Within r2SCAN+rVV10//rev-vdW-DF2, NH3* → NH2* + H* on Mo(110) already carrying 2.7 × 10¹⁴ N(CH3)2/cm² (surface cell area 1.12 nm²) (remark: the same calculation in rev-vdW-DF2 missed its lab check on clean surfaces' barriers; any barrier to entering the layer is left out) is found to have a transition-state energy relative to the gas-phase reactant of -0.37 eV.